Computed values

coherent, periodic (001) multilayer of perovskite-phase SrTiO₃ and SrHfO₃, 1 and 1 cation planes in turn, stress-free, space group Pc, pseudocubic axes a ≤ b, single domain at 0 K and fixed strain
functional: DFT (PBEsol)
remark: the same calculation in r2SCAN+rVV10 missed its lab check; the cell is polar, so this may be a frozen ferroelectric's response; its symmetry isn't settled; omits the quantum motion that keeps real SrTiO3 non-polar
dielectric constant perpendicular to the layers from a finite difference between ±1 MV/cm: 48.9
polarization induced by 1 MV/cm (normal to the layers, in the stiffer sense): 4.21 μC/cm²
energy density stored at 1 MV/cm (normal to the layers, in the stiffer sense): 2.09 J/cm³
polarization induced by 1 MV/cm (normal to the layers, in the softer sense): 4.28 μC/cm²
energy density stored at 1 MV/cm (normal to the layers, in the softer sense): 2.14 J/cm³

Ge–Sn bond cleavage in GeH₃-SnH₃ (a cluster model of GeSn) by OH⁻ in aqueous solution, microsolvated by 3 additional H2O, c(etchant) = 1 mol/L, direct path without an adduct
functional: DLPNO-CCSD(T)/CBS//B3LYP-D4 plus ωB97M-V/SMD solvation
remark: this method missed its lab check; the change with temperature is unreliable
log10 of the pseudo-first-order Eyring rate constant per bond in s⁻¹ at 80 °C and 1 mol/L etchant: -4.5

free-standing HfO₂ slab (parent phase: tetragonal P42/nmc, orientation: (100), cation layers: 8), 3.6 × 3.6 × 5.2 Å cell setting, -1.5% equibiaxial strain, adsorbate-free
functional: HSE06 on r2SCAN+rVV10 geometries
remark: not checked against measurements; the film left that phase as it relaxed, and what it became depends on the search
surface excess energy per unit area, averaged over both sides and referenced to the equally strained crystal: 1.170 J/m²
total energy minus that of the strain-free bulk P21/c structure: 498.4 meV per cation
absolute vacuum-level difference between the two surfaces: 0.00 eV

CH3C(CH2)NH2 adsorbed on Ni-terminated δ-Ni2Si(100) (axes b < a < c)
functional: rev-vdW-DF2
shortest C–Ni bond length between adsorbate and surface: 2.03 Å
shortest N–Ni bond length between adsorbate and surface: 2.04 Å
longest C-C bond length in the adsorbate: 1.50 Å
adsorbate C–N bond length: 1.46 Å

Cu in Fm-3m, cubic, cleavage fracture on a (111) plane decorated with Os_Cu substitutional defects, 1 Os per 4 primitive in-plane unit cells (planar density 4.52 × 10¹⁴ cm⁻²), electrically neutral cell, fracture plane between layers initially 2.06 Å apart
functional: r2SCAN meta-GGA
rigid-body separation energy E_sep at a crack opening of 0.25 Å: 0.333 J/m²
rigid-body separation energy E_sep at a crack opening of 0.45 Å: 0.825 J/m²
rigid-body separation energy E_sep at a crack opening of 0.65 Å: 1.335 J/m²
rigid-body separation energy E_sep at a crack opening of 0.9 Å: 1.890 J/m²
rigid-body separation energy E_sep at a crack opening of 1.4 Å: 2.661 J/m²
rigid-body separation energy E_sep at a crack opening of 2.2 Å: 3.237 J/m²

zinc-blende SiGe in F-43m, cubic, C interstitial defect (Cᵢ), an ordered alloy, charge 0, C2v symmetry, local vibrational mode: the highest of 3
functional: PBEsol at r2SCAN's lattice
harmonic vibrational frequency (64-site supercell, single k-point): 991 cm^-1

loss of O⁻ from gaseous ScOBr⁻ to give ScBr
functional: ωB97M-V//ωB97X-D3(BJ)
remark: not checked against measurements; unsure, as CCSD(T) disagrees; a ground state's spin is unsure
dissociation energy at 0 K: 6.86 eV

gaseous CHI2, name: diiodomethyl radical
functional: binary-encounter-Bethe (BEB) theory on Hartree-Fock orbitals with an ωB97M-V threshold
remark: not checked against measurements
σ_ion (total, electron impact, 8 eV): 0.0231 Å²
σ_ion (total, electron impact, 10 eV): 0.321 Å²
σ_ion (total, electron impact, 12 eV): 1.56 Å²
σ_ion (total, electron impact, 15 eV): 3.75 Å²
σ_ion (total, electron impact, 20 eV): 6.88 Å²
σ_ion (total, electron impact, 30 eV): 10.4 Å²

t-PbTiO₃(001) (space group P4mm) between TiN(001) electrodes in short circuit, 16 cation planes thick, ending in TiO2 below and PbO above, rock-salt TiN strained to fit the film, abrupt single-domain model
functional: LDA on r2SCAN+rVV10 geometries
remark: not checked against measurements; the electrode is strained by up to 8.1%
energy of the up-polarized state relative to the down-polarized state: 2.02 J/m²

GaN, O interstitial defect (Oᵢ), spin-polarized, total moment 1 μB at charge state -1 and 0 μB at charge state -2, not the lowest-energy structure but a metastable one at charge state -2
functional: DD-r2SCAN
remark: one charge is never the lowest (negative U)
mass-weighted lattice relaxation ΔQ between the -1 and -2 charge states: 3.02 amu^½ Å
ΔR_max between charge states -1 and -2: 0.44 Å

the gas-phase dissociative electron attachment e⁻ + N2H → N2 + H⁻, parent molecule: diazenyl radical
functional: B2GP-PLYP-D3(BJ)//ωB97X-D3(BJ)
remark: not checked against measurements; the neutral has a lower form
thermochemical onset at 0 K: -0.92 eV

Si-N bond scission by aqueous H₃PO₄ in Si(NH₂)₃-N(SiH₃)₂ (a model cluster for Si3N4), associative alternative to the lowest reaction path identified, at 1 M etchant with 3 more explicit waters
functional: r2SCAN-D4/SMD//B3LYP-D4
remark: this method missed its lab check; rough, as a constrained structure stands in for a saddle; ωB97M-V's Si-N barriers are far below those from measured etch rates
effective activation Gibbs energy at 25 °C (maximum rise above the lowest preceding minimum, reactants included): 59.7 kJ mol⁻¹

a-SiO₂ functionalized with OH at 4.1 groups/nm², Si atom (in C2H7NSi; bonded to H and N, and to 2 O of the surface) of the adsorbed product of the step O-H* + O-SiH(NMe2)2* → (O)2SiH(NMe2)* + HNMe2 (earlier: SiH(NMe2)3 binds at O-H and loses NMe2 as HNMe2), θ = 0.69 nm⁻²
functional: PBEsol ΔSCF on r2SCAN+rVV10 geometries
remark: not checked against measurements; one small patch, and a learned potential made the glass; the surface is metastable, as it has a lower form; the product may have lower forms
core-level Si 2p3/2 binding-energy shift (relative to Si bonded to H and 3 N in gaseous SiH(NMe2)3): 1.53 eV

substitutional nitrogen impurity (N_O) in an amorphous oxide of In and Zn in the atomic ratio 2:1, site: O, original first shell: 3 In at 2.11/2.14/2.16 Å + 1 Zn at 2.39 Å
functional: HSE06 hybrid DFT
remark: a learned potential made the glass; not checked against measurements, and a related check on crystals missed; a single hole may be bound too weakly; one site in one model
E_c − ε(1+/0): 0.19 eV
E_c − ε(0/1-): -0.13 eV
ε(1+/0) − E_v: 1.76 eV
ε(0/1-) − E_v: 2.07 eV

gas-phase reaction Ba(NEt2)2 → Ba(NEt2) + NEt2
functional: a collision-limit estimate on ωB97M-V//PBE0-D3(BJ)
remark: not checked against measurements
log10 k_∞ (s⁻¹), upper bound, 200 °C: -10.5
log10 k_∞ (s⁻¹), upper bound, 300 °C: -5.2
log10 k_∞ (s⁻¹), upper bound, 400 °C: -1.5

Si vacancy on Si-terminated fluorite NiSi2(111), bulk-terminated, minimum-surface-energy termination
functional: r2SCAN meta-GGA
remark: not checked against measurements; this ideal face wouldn't be stable in equilibrium
Vineyard pre-exponential factor: 8.9 THz
absolute value of the imaginary phonon frequency of the saddle-point configuration: 4.4 THz